{"formula": "a-LaAlO3", "case": "reaction Al-O + HF → Al-F + H-O of one molecule with one Al-O bond, one scissile bond (1.76 Å, chosen for a low TS), attacked Al center bound to 4 O, leaving-group O to 1 Al and 3 La at 84°, 123° and 131° to the scissile bond", "xc": "r2SCAN+rVV10", "remark": "a learned potential made the glass; other bonds change too; the molecule falls apart with no barrier; the attacked bond doesn't fully break", "ZPE-corrected minus uncorrected reaction energy (both measured from the free gas and the empty glass) [eV]": 0.10}
{"formula": "β-phase Si3N4 (0001) surface with areal densities of 6.0 NH2/nm² and 6.0 NH/nm²", "case": "band of the wag of NH2 bonded to Hf and Si (the 3rd highest in wavenumber of 3 such; one mode per cell) at the reacting site after the step N-HfCl3* + N2H4 → N-HfCl2(NHNH2)* + HCl (earlier: HfCl4 binds at N-H and loses Cl as HCl), A_cell = 1.5 nm²", "xc": "rev-vdW-DF2", "remark": "not checked against measurements; the product may have lower forms; less sure, as it couples to atoms that were held", "infrared band strength per cell for out-of-plane polarisation [km/mol]": 3.2}
{"formula": "fluorinated α-Al2O3(0001), θ(F) = 10.2 nm⁻²", "case": "reaction Al* + NMe3(g) → Al(NMe3)* at a top Al atom (originally bonded to 3 F and 3 O), restructured surface, 1.37 nm² supercell", "xc": "r2SCAN+rVV10", "remark": "not checked against measurements; a state may be metastable; the surface has many rebuilt forms, and lower ones may exist", "energy change on ligand uptake [eV]": -1.83}
{"formula": "reaction Ni(dmap)2* → Ni(CH3N(CH3)CH2C(CH3)O)(dmap)* + H* on Al/Ni-terminated NiAl(110) precovered with 4.9 Al(CH3) per nm²", "case": "1.64 nm² cell, dmap: 1-dimethylamino-2-propoxide", "xc": "harmonic transition-state theory on rev-vdW-DF2", "remark": "this method missed its lab check on clean surfaces' barriers; the layer rearranges into a higher form than its reference, and a lower one may exist; an adsorbed state may be short-lived; the barrier may be too high, as the path starts above the reactants' lowest state", "log10(kf/s⁻¹) at 200 °C": 2.9, "log10(kf/s⁻¹) at 300 °C": 4.9, "log10(kf/s⁻¹) at 400 °C": 6.2}
{"formula": "(101)-oriented α-cristobalite SiO2 with 4.9 single surface silanol groups per square nanometer", "case": "etch step (*O)2GeF2 + HF(g) + H2O(g) → (*O)GeF3 + *OH + H2O(g) (HF breaking the Ge-O back bond, with H2O as the proton's relay; once the site has reacted with 1 HF; Ge in place of the reacting Si atom), 1.63 nm² slab model", "xc": "RPBE//r2SCAN+rVV10", "remark": "not checked against measurements", "total adsorption energy of the two co-adsorbed reactants (negative for exothermic adsorption) [eV]": -0.82, "net energy change from isolated reactants to isolated products [eV]": -0.27, "E(adsorbed products) − E(separated reactants) [eV]": -0.48, "energy required to desorb the volatile reaction product [eV]": 0.21}
{"formula": "reaction Hf(N(CH3)2)2Cp(NH)* → Hf(N(CH3)2)2CpN* + H* on Hf/N-terminated HfN(100)", "xc": "harmonic transition-state theory on r2SCAN+rVV10//rev-vdW-DF2", "remark": "the same calculation in rev-vdW-DF2 missed its lab check on barriers", "log10(kf/s⁻¹) at 200 °C": -9.3, "log10(kf/s⁻¹) at 300 °C": -5.3, "log10(kf/s⁻¹) at 400 °C": -2.5, "log10 of the reverse rate coefficient in s⁻¹ per surface site at 300 °C, for unit coverages of the reacting species": -4.6}
{"formula": "m-phase HfO2 (P21/c) containing scandium at 6.25% and phosphorus at 6.25% of all cations", "case": "zero stress, one Hf28Sc2P2O64 special quasirandom structure (SQS)", "xc": "HSE06 on r2SCAN+rVV10 geometries", "remark": "not checked against measurements", "offset of the highest occupied level from that of the polar Pca2_1 phase, aligned at the anions [eV]": -0.06, "ΔE_CBM vs polar Pca21 phase (anion alignment) [eV]": -0.43}
{"formula": "In-Ga-O in the amorphous phase (In:Ga at. ratio 1:2)", "case": "O atom (of a hydroxyl; neighbours Ga at 1.94 Å (which has 4 O), Ga at 2.04 Å (6 O), In at 2.46 Å (3 O); H at 0.982 Å; 0.98 Å from the defect) at interstitial H (charge -1; as a hydroxyl; nearest metals Ga at 2.5 Å, Ga at 2.6 Å, In at 2.9 Å, In at 3.1 Å and Ga at 3.3 Å)", "xc": "LAK ΔSCF on r2SCAN geometries", "remark": "a learned potential made the glass; it may ionize in a larger cell; metals trap two of the electrons, and in HSE06 such forms are almost never as stable as charge +1; without the cell's charged background, about 0.2 eV higher per unit of positive charge", "O 1s BE shift vs. mean O BE of the defect-free film [eV]": 1.61}